YReNSeF2 (P-1)
functional: r2SCAN+rVV10
calculated band gap: 1.3 eV

FeMgTe₃ (#4), no spin
functional: r2SCAN+rVV10
calculated band gap: 0.8 eV

In2UO6 (Pbcn)
functional: r2SCAN+rVV10
calculated band gap: 2.0 eV

SiSO₄ (#1)
functional: r2SCAN+rVV10
calculated band gap: 3.3 eV

cadmium(II) telluride (CdTe) (#62)
functional: HSE06 with spin-orbit coupling
calculated band gap: 1.4 eV
experiment: CdTe (F-43m): band gap 1.56 eV (0 K)

SnVAs₂ (#194)
functional: r2SCAN+rVV10
calculated band gap: 0.0 eV

Mn₂ZnCs₂TeF₆ (#20)
functional: HSE
calculated band gap: 3.5 eV

NiB (Pmma)
functional: r²SCAN
calculated band gap: 0.0 eV
experiment: NiB (Cmcm): band gap 0 eV (metallic, no gap)